Computed values

Compound  Symmetry  Case  Method  Result
Ti3AlC2  P6_3/mmc, no. 194  Ga in dilute solid solution  r2SCAN  Ga solution enthalpy -0.99 eV; dissolution energy of gallium at saturation 0.05 eV; change in supercell volume due to one Ga atom -0.4 Å^3
Ba2InGaO5  Imma, no. 74  -  DD-r2SCANH with spin-orbit coupling  DD-r²SCANH direct–fundamental gap difference Eg,dir − Eg 0.00 eV
Ba4PbBi3O12  C2/m  -  r2SCAN  net magnetization 0.00 μB/atom
Mn(BF4)F  Pnma, no. 62  -  r2SCAN+U  net magnetization 0.00 μB/atom
Zn7TiTa8O28  P1, no. 1  -  HSE06  calculated energy band gap 0.22 eV
YGa6(100) surface  P4/nbm, no. 125  -  r2SCAN  E_vac − EF 4.08 eV
Pd6Ag5Ga(011) surface  Immm, no. 71  -  r2SCAN  E_vac − EF 4.40 eV
YBi7V24O72  C2, no. 5  -  r2SCAN  calculated energy band gap 2.77 eV
Sc2TlP  R-3m, no. 166  -  r2SCAN+rVV10  net magnetization 0.00 μB/atom
Sr4Al6O12Se  I-43m, no. 217  -  HSE06  calculated smallest direct band-gap energy Eg,dir 4.13 eV; calculated SOC-corrected band gap 4.04 eV; ρ 3.22 g/cc; decomposition energy (negative if stable) -12 meV atom⁻¹
Y2Ni4Ga3  Cmce  (150) surface, no spin  r2SCAN  E_vac − EF 3.65 eV
YHfN2  R-3m, no. 166  -  LDA  V/N 12.3 A^3/atom
Hg8Cd3MoTe12(001) surface  P1, no. 1  -  r2SCAN+rVV10  E_surf 0.28 J/m^2
AgZn3GaS5  P1, no. 1  substitutional Sn impurity at the Ga site  r2SCAN, against HSE06's band edges  EC − ED 0.82 eV; acceptor ionisation energy (EA − EV) 2.20 eV; min(ET − EV, EC − ET) for the deepest defect level 0.82 eV
Ba2CoZr3F20  P1, no. 1  -  r2SCAN  V/N 14.9 A^3/atom
Hg2ZnTe3  Imm2, no. 44  -  r2SCAN+rVV10  V/N 32.3 A^3/atom
Ga2TeS2  Cc, no. 9  -  HSE06  calculated energy band gap 1.35 eV
ordered ZnGe0.5Si0.5N2  Pmn2_1, no. 31  -  r2SCAN  net magnetization 0.00 μB/atom
La4Pt3Te  Cmcm  -  r2SCAN+rVV10  calculated energy band gap 0.00 eV
VNi6Ge  Fm-3m  no spin  r2SCAN  V/N 10.9 A^3/atom
ZnZr8N4(210) surface  I4/m, no. 87  -  r2SCAN  E_surf 1.88 J/m^2
CaHf4N5(310) surface  I4/m, no. 87  -  r2SCAN  E_surf 1.47 J/m^2
ThAl3(10-10) surface  P6_3/mmc, no. 194  -  r2SCAN  E_vac − EF 3.08 eV
Co-åkermanite (Ca2CoSi2O7)  -  -  r2SCAN  calculated energy band gap 2.54 eV
Cu18Sc17InO36  P-3m1, no. 164  -  r2SCANh  enthalpy of formation -2.56 eV/atom
In15ReSe16S8  P1  -  r2SCAN+rVV10  V/N 32.7 A^3/atom
Cu2CrS4  P-42m, no. 111  -  r2SCAN+rVV10  ρ 3.67 g/cc; decomposition energy (negative if stable) 153 meV atom⁻¹; cohesive energy 3.90 eV/atom
WC-type RuB  -  -  r2SCAN  enthalpy of formation -0.36 eV/atom
Ba2ZnTeO6  Fm-3m  (100) surface  PBEsol  E_surf 1.08 J/m^2
CaAgGe(30-31) surface  P-62m, no. 189  -  r2SCAN  E_surf 0.88 J/m^2
ordered CdAlSbTe0.875Se0.125(13-4) surface  P1, no. 1  -  r2SCAN  E_surf 0.43 J/m^2
Y24Al7OsO48  Cm  -  r2SCAN  V/N 13.1 A^3/atom